Relaxed structures from a DFT study of N on O's site near the interface of amorphous HfO2 on amorphous In3GaZn2O8

They can include metastable forms and reference structures, such as a clean host or a free molecule. Learned potentials proposed many of the starting structures, and made any amorphous part.

A periodic cell (Ga10Hf40In30NO159Zn20, charge +4, net moment 1 μB), relaxed in HSE06:
260
Lattice="11 0 0 0 11 0 0 0 26.6804" pbc="T T T"
O 5.165 3.358 0.076
In 1.641 9.267 0.301
O 4.264 5.848 0.366
O 4.978 10.992 0.569
Ga 0.745 4.114 0.711
O 3.393 8.315 0.762
In 9.582 1.828 0.937
O 10.391 5.455 0.894
Zn 4.87 1.802 1.161
O 0.223 7.806 1.173
O 6.974 5.444 1.417
O 7.39 9.656 1.48
Zn 6.853 7.524 1.592
In 9.569 9.383 1.831
O 0.479 2.657 1.876
O 0.635 10.207 1.921
In 1.746 0.967 2.001
Zn 5.686 4.119 1.993
O 1.838 5.044 2.005
In 4.718 9.535 2.025
In 3.57 6.555 2.144
Zn 7.137 0.45 2.189
In 8.767 5.26 2.38
Ga 0.611 6.438 2.407
O 8.698 7.454 2.367
O 9.17 0.41 2.458
O 3.413 2.123 2.539
O 6.298 2.26 2.499
O 9.014 3.208 2.775
O 5.264 7.662 2.859
O 3.011 10.428 3.013
Zn 2.929 3.841 3.279
O 1.989 7.332 3.285
O 4.55 4.989 3.366
O 5.685 10.703 3.601
O 10.484 5.719 3.684
In 1.454 9.235 3.736
Zn 4.132 0.846 3.896
Zn 7.551 2.453 3.933
In 10.85 3.517 3.897
O 10.263 9.171 4.004
O 0.541 1.379 4.109
O 7.813 5.562 4.363
In 9.877 0.188 4.472
In 9.073 7.43 4.535
In 5.728 6.423 4.625
O 7.935 0.661 4.917
O 1.822 3.731 4.934
O 7.114 7.974 5.124
In 6.545 9.877 5.303
O 3.38 1.218 5.652
O 6.988 3.054 5.747
O 9.73 3.578 5.691
O 3.81 6.752 5.672
O 1.836 9.188 5.78
In 1.411 1.646 5.933
Ga 8.023 4.584 5.917
In 2.655 5.137 6.276
O 10.746 0.173 6.49
O 6.151 5.396 6.493
O 9.883 7.811 6.456
Ga 3.302 8.333 6.469
O 4.678 9.624 6.469
Zn 0.204 9.202 6.824
In 7.673 1.382 6.871
Ga 4.259 0.337 6.956
Zn 5.444 3.541 7.019
O 7.395 10.338 7.174
O 5.568 1.49 7.44
O 1.027 5.474 7.433
In 10.568 4.018 7.575
O 8.73 5.183 7.586
O 0.875 2.4 7.787
O 3.648 4.033 7.778
Ga 9.239 6.957 7.892
Zn 6.223 6.411 8.037
O 2.908 7.823 8.204
O 8.936 2.103 8.314
O 3.121 0.026 8.454
In 10.562 0.638 8.562
O 7.662 7.521 8.702
O 0.534 9.672 8.783
O 6.324 3.673 8.966
Zn 1.534 6.535 8.96
In 7.313 9.59 9.045
Zn 2.296 2.886 9.099
N 2.391 0.847 9.275
O 10.503 7.012 9.262
Zn 5.746 1.753 9.395
In 8.232 3.69 9.628
In 2.491 9.29 9.575
O 10.258 4.281 9.746
O 9.198 10.109 9.731
In 4.502 4.515 9.785
O 5.437 6.382 9.826
O 4.129 2.484 10.036
O 6.666 0.32 10.155
O 2.791 5.737 10.305
Ga 10.542 8.82 10.264
O 2.384 0.317 10.467
O 10.6 1.163 10.55
Ga 9.959 5.967 10.795
O 1.343 8.019 10.813
O 6.606 8.938 10.94
In 7.14 7.01 11.039
O 1.764 3.059 11.068
O 3.947 9.268 11.12
In 8.593 0.6 11.194
O 8.186 5.269 11.15
In 3.96 7.231 11.264
O 9.262 7.71 11.316
O 8.509 2.685 11.511
In 10.703 3.031 11.54
Ga 5.521 10.267 11.629
Zn 0.817 0.416 12.018
In 3.663 2.043 12.004
O 4.132 4.16 12.123
In 2.104 4.851 12.145
O 10.873 9.711 12.132
O 10.964 5.228 12.163
O 5.426 0.998 12.403
O 5.558 6.736 12.565
Zn 8.097 4.052 12.89
In 1.27 8.267 12.897
O 7.982 10.652 12.915
O 2.754 6.683 13.112
In 9.156 8.841 13.117
O 10.758 1.626 13.165
O 2.47 0.892 13.298
Ga 5.082 5.123 13.344
O 5.251 9.842 13.588
O 6.447 4.031 13.798
O 1.316 3.912 13.913
O 10.667 7.423 13.87
O 7.787 7.701 14.049
Zn 5.946 8.069 14.038
Hf 6.379 0.444 14.285
Zn 3.401 10.374 14.298
O 9.246 4.47 14.378
Hf 10.972 5.507 14.399
O 2.275 8.766 14.646
Hf 1.207 2.022 14.718
Zn 9.832 0.769 14.776
O 4.373 5.318 15.033
O 5.178 1.92 15.114
O 0.542 10.957 15.329
O 8.118 0.425 15.37
Hf 3.177 7.02 15.401
Zn 8.307 6.733 15.589
O 10.532 2.456 15.699
O 4.932 8.009 15.67
Hf 5.85 3.873 15.807
O 1.5 5.92 15.786
O 2.495 2.386 16.212
O 10.001 5.908 16.23
O 3.132 10.74 16.215
O 5.883 10.76 16.178
O 7.5 2.759 16.36
O 7.012 5.414 16.384
Hf 9.251 3.848 16.478
Hf 1.391 9.737 16.69
Hf 4.357 1.196 16.89
O 7.662 7.935 17.058
O 2.505 7.855 17.234
Hf 5.839 8.939 17.241
Hf 7.814 0.899 17.336
O 4.698 3.38 17.357
O 10.817 8.28 17.355
O 0.156 4.13 17.6
Hf 0.655 6.399 17.645
O 9.506 10.685 17.654
Hf 2.031 3.318 17.913
O 9.267 2.091 18.214
O 8.648 4.651 18.235
O 5.977 1.267 18.334
Hf 9.072 8.806 18.346
Hf 7.097 6.022 18.364
O 5.326 7.394 18.435
O 4.509 9.923 18.518
O 7.25 10.026 18.52
O 1.325 10.682 18.451
O 3.381 1.887 18.682
O 2.203 5.192 18.687
O 0.918 2.138 19.115
Hf 10.515 0.572 19.227
O 6.001 4.808 19.342
Hf 3.655 8.163 19.441
Hf 5.26 2.996 19.473
Hf 10.075 3.685 19.455
O 10.706 5.889 19.501
O 8.367 7.191 19.498
O 1.541 7.732 19.741
O 10.053 9.495 19.984
Hf 5.921 10.718 20.049
Hf 2.529 0.681 20.109
O 6.847 2.435 20.518
Hf 1.552 5.787 20.623
O 4.534 1.038 20.743
O 9.857 1.942 20.687
O 3.645 6.562 20.672
O 8.746 4.502 20.763
O 2.736 9.72 20.755
O 5.086 9.042 20.909
O 0.662 0.19 20.995
O 0.516 3.992 21.022
O 4.325 3.682 21.18
Hf 9.311 6.354 21.154
Hf 0.727 9.078 21.193
O 7.348 10.655 21.389
O 2.322 1.925 21.731
O 0.131 6.985 21.872
Hf 7.48 3.493 22.005
Hf 0.343 2.14 22.072
O 8.039 7.617 22.099
Hf 4.399 5.48 22.253
O 6.41 5.214 22.396
O 2.268 5.606 22.526
Hf 3.925 9.143 22.617
Hf 4.16 2.152 22.694
Hf 8.219 9.526 22.667
O 1.987 8.556 22.823
O 10.234 9.405 22.803
O 8.835 5.387 23.11
O 4.193 0.04 23.15
O 6.199 2.349 23.274
O 8.897 2.605 23.268
O 4.835 7.375 23.28
O 0.615 0.668 23.739
O 4.063 4.044 23.684
O 0.433 3.233 23.806
Hf 7.22 6.614 23.784
Hf 1.389 6.855 23.783
O 7.257 8.663 24.261
O 8.616 10.897 24.274
Hf 9.715 4.164 24.498
O 3.228 1.841 24.623
Hf 7.533 1.681 24.676
Hf 10.514 10.261 24.689
O 10.943 5.899 24.842
O 3.728 9.19 24.86
O 6.11 0.204 24.988
O 5.735 5.814 25.031
O 2.82 6.293 25.036
Hf 4.097 0.1 25.291
Hf 1.171 1.905 25.279
O 0.579 8.488 25.255
O 8 3.512 25.458
O 8.393 6.326 25.526
Hf 3.826 4.385 25.646
Hf 4.481 7.413 25.633
Hf 7.28 9.864 26.077
O 10.817 0.583 26.198
O 10.549 3.142 26.182
Hf 10.101 7.099 26.225
O 2.109 3.57 26.271
Zn 6.912 4.863 26.268
O 9.271 9.089 26.267
O 2.336 0.31 26.539
O 7.911 0.958 26.645
O 6.036 8.289 26.593

A periodic cell (Ga10Hf40In30NO159Zn20, charge +4, net moment 1 μB), relaxed in HSE06:
260
Lattice="11 0 0 0 11 0 0 0 26.6804" pbc="T T T"
O 5.198 3.374 0.059
In 1.673 9.274 0.297
O 4.291 5.858 0.364
O 4.997 0.013 0.554
Ga 0.781 4.12 0.712
O 3.429 8.326 0.753
In 9.611 1.845 0.934
O 10.43 5.46 0.883
Zn 4.916 1.822 1.155
O 0.278 7.811 1.155
O 7.011 5.457 1.41
O 7.409 9.675 1.473
Zn 6.896 7.535 1.579
In 9.605 9.403 1.817
O 0.523 2.658 1.872
O 0.668 10.216 1.917
In 1.783 0.975 1.994
Zn 5.719 4.146 2.003
O 1.878 5.054 2.001
In 4.764 9.552 2.01
In 3.604 6.572 2.143
Zn 7.173 0.474 2.183
O 8.758 7.468 2.302
O 9.206 0.42 2.442
In 8.813 5.272 2.363
Ga 0.658 6.455 2.398
O 3.453 2.137 2.527
O 6.353 2.3 2.47
O 9.077 3.224 2.762
O 5.3 7.678 2.837
O 3.046 10.434 2.994
Zn 2.973 3.849 3.284
O 2.029 7.349 3.289
O 4.583 5.015 3.373
O 5.718 10.753 3.566
O 10.533 5.745 3.67
In 1.494 9.254 3.742
Zn 4.14 0.853 3.885
Zn 7.601 2.493 3.909
In 10.908 3.536 3.899
O 10.304 9.185 4
O 0.589 1.386 4.131
O 7.892 5.596 4.333
In 9.915 0.208 4.458
In 9.124 7.442 4.504
In 5.765 6.477 4.617
O 7.979 0.706 4.888
O 1.852 3.742 4.925
O 7.173 8.026 5.02
In 6.62 9.919 5.249
O 3.366 1.206 5.639
O 7.113 3.126 5.703
O 9.847 3.617 5.711
O 3.833 6.815 5.689
O 1.835 9.223 5.797
Ga 8.144 4.641 5.899
In 1.413 1.652 5.984
In 2.639 5.198 6.234
O 4.717 9.648 6.339
O 6.265 5.507 6.446
O 10.726 0.184 6.499
O 9.848 7.814 6.464
Ga 3.32 8.388 6.489
Ga 4.406 0.382 6.844
Zn 0.173 9.195 6.796
In 7.752 1.424 6.861
Zn 5.551 3.628 6.877
O 7.45 10.366 7.124
O 5.679 1.59 7.289
O 1.034 5.436 7.461
O 3.816 4.151 7.559
O 8.756 5.191 7.603
In 10.593 3.96 7.663
O 0.949 2.286 7.917
Ga 9.124 6.99 7.887
Zn 6.136 6.468 8.015
O 9.07 2.221 8.234
O 2.839 7.895 8.228
In 10.468 0.569 8.584
N 3.839 0.183 8.699
O 7.554 7.614 8.716
O 0.436 9.634 8.78
O 6.282 3.753 8.946
Zn 1.44 6.551 8.963
In 7.149 9.761 9.034
O 2.617 0.339 9.219
Zn 5.671 1.833 9.303
O 10.361 6.988 9.271
O 4.516 10.25 9.291
Zn 2.14 2.379 9.401
In 8.175 3.646 9.646
In 4.355 4.521 9.558
In 2.33 9.288 9.646
O 7.058 0.721 9.819
O 10.23 4.244 9.809
O 5.314 6.413 9.794
O 9.123 10.061 9.773
O 4.014 2.493 10.012
O 2.696 5.662 10.29
Ga 10.421 8.76 10.251
O 10.68 1.101 10.587
Ga 9.88 5.938 10.809
O 1.185 7.903 10.756
In 7.069 7.101 10.928
O 6.316 9.04 10.867
O 8.092 5.3 11.118
In 8.573 0.6 11.224
In 3.876 7.148 11.242
O 1.734 2.875 11.254
O 9.142 7.71 11.354
O 3.454 9.176 11.528
O 8.517 2.703 11.556
In 10.646 3.004 11.596
Ga 5.118 10.095 11.746
In 3.726 2.096 12.084
In 2.051 4.795 12.148
O 10.88 9.669 12.145
Zn 0.739 0.386 12.178
O 4.085 4.159 12.159
O 10.917 5.209 12.176
O 5.374 0.864 12.256
O 5.53 6.772 12.532
Zn 8.084 4.128 12.877
In 1.31 8.247 12.852
O 7.986 10.632 12.943
O 2.707 6.616 13.115
O 10.675 1.613 13.234
In 9.168 8.825 13.159
O 2.443 0.85 13.254
Ga 5.067 5.151 13.324
O 5.182 9.806 13.657
O 6.427 4.043 13.763
O 1.269 3.893 13.935
O 10.684 7.421 13.863
O 7.773 7.737 14.113
Zn 5.926 8.022 14.07
Hf 6.38 0.388 14.276
Zn 3.322 10.348 14.335
O 9.233 4.476 14.393
Hf 10.963 5.515 14.413
Hf 1.168 2.014 14.742
O 2.243 8.724 14.67
Zn 9.805 0.735 14.844
O 5.176 1.893 15.036
O 4.383 5.324 15.027
O 0.536 10.937 15.328
O 8.088 0.369 15.399
Hf 3.155 7 15.418
Zn 8.309 6.732 15.612
O 10.519 2.432 15.749
O 4.912 7.986 15.696
Hf 5.86 3.867 15.774
O 1.495 5.891 15.811
O 2.491 2.388 16.198
O 9.996 5.911 16.245
O 3.103 10.742 16.236
O 5.852 10.747 16.168
O 7.497 2.737 16.338
O 7.018 5.394 16.381
Hf 9.234 3.849 16.487
Hf 1.372 9.713 16.709
Hf 4.356 1.198 16.866
O 7.649 7.92 17.082
Hf 5.828 8.93 17.25
O 4.721 3.348 17.317
O 2.491 7.842 17.25
Hf 7.806 0.895 17.355
O 10.806 8.272 17.367
O 0.139 4.126 17.61
Hf 0.648 6.391 17.665
O 9.504 10.678 17.662
Hf 2.01 3.309 17.909
O 9.247 2.083 18.233
O 8.635 4.642 18.241
O 5.966 1.255 18.327
Hf 7.089 6.018 18.368
O 5.321 7.386 18.444
Hf 9.061 8.8 18.361
O 4.504 9.911 18.521
O 7.244 10.024 18.52
O 1.312 10.668 18.461
O 3.374 1.886 18.665
O 2.2 5.172 18.694
O 0.908 2.128 19.112
Hf 10.506 0.564 19.241
O 5.978 4.802 19.323
Hf 3.649 8.155 19.447
Hf 5.255 2.988 19.465
Hf 10.068 3.678 19.465
O 10.704 5.881 19.509
O 8.363 7.18 19.505
O 1.538 7.721 19.744
O 10.044 9.489 19.996
Hf 2.527 0.679 20.104
Hf 5.915 10.71 20.054
O 6.845 2.436 20.508
Hf 1.556 5.776 20.635
O 4.532 1.04 20.73
O 9.856 1.937 20.697
O 3.645 6.553 20.672
O 8.742 4.502 20.763
O 2.737 9.718 20.751
O 5.087 9.036 20.909
O 0.663 0.185 20.998
O 0.515 3.985 21.024
O 4.333 3.682 21.178
Hf 9.316 6.35 21.164
Hf 0.731 9.073 21.198
O 7.351 10.653 21.383
O 2.325 1.924 21.724
O 0.139 6.98 21.875
Hf 7.48 3.488 22.003
Hf 0.346 2.135 22.08
O 8.05 7.623 22.098
Hf 4.411 5.482 22.255
O 6.424 5.217 22.393
O 2.277 5.602 22.532
Hf 3.932 9.145 22.621
Hf 4.167 2.155 22.689
Hf 8.232 9.531 22.664
O 1.995 8.558 22.821
O 10.248 9.405 22.803
O 4.211 0.043 23.14
O 8.852 5.394 23.107
O 6.209 2.349 23.27
O 8.909 2.612 23.263
O 4.841 7.379 23.275
O 0.629 0.671 23.736
O 4.079 4.047 23.682
O 0.446 3.236 23.805
Hf 7.24 6.618 23.788
Hf 1.404 6.858 23.791
O 7.277 8.668 24.258
O 8.634 10.903 24.267
Hf 9.731 4.172 24.5
O 3.241 1.841 24.61
Hf 7.551 1.686 24.674
Hf 10.531 10.263 24.69
O 10.958 5.905 24.842
O 3.743 9.198 24.854
O 6.131 0.207 24.978
O 5.753 5.822 25.026
O 2.839 6.301 25.038
O 0.598 8.492 25.249
Hf 4.117 0.109 25.286
Hf 1.189 1.91 25.278
O 8.018 3.518 25.453
O 8.415 6.33 25.521
Hf 3.848 4.397 25.645
Hf 4.502 7.424 25.634
Hf 7.303 9.875 26.074
O 10.835 0.588 26.193
O 10.574 3.151 26.181
Hf 10.121 7.106 26.231
O 2.136 3.572 26.264
Zn 6.92 4.858 26.268
O 9.295 9.1 26.26
O 2.355 0.317 26.528
O 7.936 0.97 26.637
O 6.061 8.301 26.584

A periodic cell (Ga10Hf40In30O160Zn20), relaxed in r2SCAN:
260
Lattice="11 0 0 0 11 0 0 0 26.6804" pbc="T T T"
O 7.971 0.953 0.005
O 4.402 5.757 0.35
In 1.769 9.258 0.292
O 5.058 0.083 0.525
O 3.536 8.296 0.749
Ga 0.898 4.092 0.759
O 10.54 5.366 0.898
In 9.709 1.838 0.963
O 0.503 7.745 1.145
Zn 5.046 1.934 1.172
O 7.054 5.395 1.444
O 7.504 9.623 1.442
Zn 6.987 7.484 1.472
O 8.951 7.356 1.617
In 9.704 9.382 1.802
O 0.654 2.612 1.924
O 0.773 10.196 1.949
Zn 7.27 0.5 2.026
In 1.946 0.954 2.02
O 2.022 5.089 1.959
In 4.898 9.581 1.962
In 3.742 6.564 2.124
In 8.939 5.264 2.331
O 9.291 0.39 2.45
O 6.556 2.448 2.359
Zn 5.973 4.239 2.513
Ga 0.842 6.47 2.469
O 3.622 2.143 2.559
O 9.213 3.2 2.776
O 5.436 7.693 2.793
O 3.158 10.424 3.003
Zn 3.114 3.859 3.275
O 5.876 10.916 3.327
O 2.221 7.344 3.386
O 4.654 5.127 3.538
O 10.583 5.884 3.661
Zn 7.735 2.413 3.889
O 10.417 9.06 3.945
In 1.656 9.246 3.852
In 0 3.382 3.994
Zn 4.202 0.745 4.067
O 0.701 1.275 4.303
O 7.978 5.632 4.261
In 9.988 0.091 4.47
O 1.859 3.986 4.676
In 5.906 6.681 4.698
In 9.341 7.35 4.654
O 7.444 8.185 4.684
O 8.061 0.689 4.866
In 6.671 9.989 5.097
O 7.122 3.072 5.629
O 4.661 10.143 5.591
O 3.421 1.538 5.727
O 9.813 3.656 5.699
Ga 8.125 4.631 5.867
O 1.944 9.323 5.952
In 1.442 1.189 6.291
O 4.707 7.477 6.311
O 6.438 5.469 6.37
In 2.368 4.565 6.549
O 10.54 10.994 6.528
O 9.823 7.814 6.608
In 7.775 1.401 6.836
Ga 3.593 8.828 6.842
Ga 4.458 0.497 6.855
Zn 5.645 3.675 6.95
Zn 0.272 9.055 6.928
O 7.313 10.364 7.111
O 0.858 5.697 7.323
O 5.717 1.69 7.385
O 1.315 2.962 7.528
O 4.076 4.593 7.591
O 8.727 5.128 7.648
In 10.551 4.038 7.701
Zn 5.644 6.57 7.769
Ga 9.058 6.927 7.995
O 4.097 10.236 8.118
O 1.571 0.59 8.29
O 9.051 2.136 8.271
O 2.838 8.015 8.5
In 10.406 0.359 8.642
O 7.429 7.496 8.658
Zn 1.381 6.729 8.845
O 0.38 9.405 8.876
In 7.124 9.579 8.985
O 6.222 3.639 9.099
O 10.376 6.933 9.345
Zn 5.601 1.744 9.359
Zn 1.94 2.12 9.421
In 2.428 9.977 9.479
In 8.143 3.636 9.669
In 4.275 4.432 9.722
O 5.222 6.36 9.668
O 9.04 10.027 9.745
O 3.868 2.369 9.842
O 10.155 4.226 9.859
O 6.571 0.336 10.116
O 2.555 5.661 10.206
Ga 10.441 8.707 10.354
O 10.39 1.161 10.562
In 3.627 7.457 10.581
O 2.194 0.453 10.928
Ga 9.81 5.911 10.865
In 6.875 6.955 10.891
O 1.419 8.072 10.951
O 6.605 8.955 10.998
O 3.913 9.428 11.005
In 8.439 0.56 11.204
O 1.583 3.017 11.171
O 8.005 5.257 11.17
O 9.111 7.638 11.342
O 8.388 2.666 11.621
Ga 5.437 10.276 11.595
In 10.561 2.986 11.683
In 3.469 1.867 11.936
Zn 0.642 0.314 11.963
O 3.998 4.064 12.039
In 1.989 4.857 12.094
O 10.642 9.654 12.139
O 10.823 5.219 12.241
O 5.371 1.009 12.393
O 5.143 6.782 12.397
Zn 8.043 4.142 12.918
In 1.149 8.312 12.973
O 7.845 10.64 12.953
In 8.934 8.766 13.111
O 10.72 1.49 13.228
Ga 4.934 5.126 13.198
O 2.123 6.446 13.516
O 2.579 0.999 13.649
O 5.15 9.831 13.605
O 6.364 4.149 13.755
O 1.19 3.853 13.944
Zn 5.702 7.979 13.901
O 10.498 7.501 13.999
O 7.554 7.596 14.027
Hf 6.295 0.415 14.253
O 9.235 4.522 14.399
Hf 0.028 5.586 14.429
Zn 3.356 10.363 14.37
Hf 1.17 2.019 14.74
O 2.226 8.76 14.719
Zn 9.779 0.693 14.819
O 4.289 5.294 14.956
O 5.172 1.951 15.128
O 8.045 0.38 15.392
Hf 3.065 6.926 15.406
O 0.468 10.892 15.398
Zn 8.272 6.709 15.537
Hf 5.797 3.904 15.749
O 4.832 7.962 15.656
O 10.426 2.382 15.768
O 1.485 5.782 15.99
O 5.783 10.745 16.172
O 2.45 2.406 16.262
O 7.474 2.784 16.346
O 9.976 5.931 16.272
O 3.079 10.737 16.322
Hf 9.236 3.858 16.441
O 6.949 5.432 16.381
Hf 1.352 9.721 16.717
Hf 4.31 1.231 16.868
O 7.626 7.94 17.03
Hf 5.78 8.907 17.176
Hf 7.772 0.913 17.331
O 2.465 7.821 17.313
O 4.684 3.43 17.358
O 10.774 8.279 17.403
O 0.09 4.099 17.654
Hf 0.607 6.414 17.729
O 9.474 10.684 17.668
Hf 1.973 3.328 17.948
O 8.594 4.625 18.235
O 5.931 1.276 18.319
O 9.183 2.055 18.309
Hf 9.011 8.807 18.341
Hf 7.066 6.009 18.351
O 5.284 7.37 18.414
O 4.483 9.88 18.53
O 7.204 10.025 18.503
O 1.271 10.661 18.507
O 3.346 1.91 18.698
O 2.17 5.171 18.773
O 0.866 2.118 19.15
Hf 10.457 0.549 19.267
O 5.97 4.833 19.386
Hf 3.597 8.136 19.385
Hf 5.237 3.009 19.454
Hf 10.015 3.658 19.467
O 10.66 5.861 19.546
O 8.335 7.181 19.49
O 1.476 7.702 19.757
O 9.993 9.477 20.016
Hf 5.891 10.685 20.035
Hf 2.492 0.671 20.101
O 6.818 2.437 20.526
O 4.516 1.027 20.726
Hf 1.524 5.766 20.686
O 3.624 6.576 20.681
O 2.719 9.702 20.74
O 9.808 1.93 20.753
O 8.698 4.504 20.757
O 5.085 9.022 20.914
O 0.632 0.174 21.029
O 0.479 3.981 21.062
O 4.286 3.684 21.156
Hf 9.299 6.345 21.158
Hf 0.707 9.065 21.205
O 7.337 10.639 21.377
O 2.305 1.915 21.73
O 0.111 6.973 21.91
Hf 7.498 3.462 22.021
Hf 0.322 2.136 22.107
O 8.042 7.614 22.101
Hf 4.421 5.487 22.228
O 6.434 5.189 22.412
O 2.281 5.622 22.568
Hf 3.921 9.133 22.604
Hf 4.164 2.138 22.659
Hf 8.232 9.529 22.666
O 1.977 8.563 22.83
O 10.243 9.393 22.809
O 4.241 0.026 23.12
O 8.894 5.363 23.103
O 6.206 2.344 23.288
O 8.909 2.605 23.317
O 4.81 7.366 23.293
O 4.066 4.049 23.642
O 0.635 0.664 23.739
O 0.455 3.242 23.831
Hf 7.307 6.571 23.828
Hf 1.391 6.866 23.854
O 7.317 8.632 24.268
O 8.646 10.91 24.279
O 3.233 1.819 24.555
Hf 9.751 4.204 24.574
Hf 7.543 1.706 24.717
Hf 10.551 10.231 24.702
O 6.178 0.166 24.947
O 10.982 5.892 24.918
O 3.768 9.207 24.875
O 5.802 5.793 25.017
O 2.843 6.307 25.084
Hf 4.166 0.127 25.282
Hf 1.211 1.885 25.284
O 0.643 8.494 25.262
O 8.072 3.51 25.536
O 8.466 6.264 25.509
Hf 3.903 4.327 25.611
Hf 4.532 7.391 25.602
Hf 7.358 9.85 26.052
O 10.878 0.55 26.213
O 10.651 3.114 26.211
O 9.359 9.124 26.213
O 2.219 3.501 26.293
O 5.314 3.141 26.36
Zn 6.779 4.684 26.358
Hf 10.102 7.093 26.379
O 2.415 0.322 26.532
O 6.086 8.3 26.552
